Calculated properties

At the r²SCAN+rVV10 level, the reaction Si-H + H2S → Si-SH + H2 of one molecule with one Si-H bond in hydrogenated amorphous silicon, with 10% H (modelled as H12Si108) (at one 1.5 Å bond picked as typical, with the attacked Si bonded to 1 H and 3 Si, and the leaving H to 1 Si, in the product) (remark: a learned potential made the glass) shows a distance from the attacked Si to the molecule's S of 2.16 Å.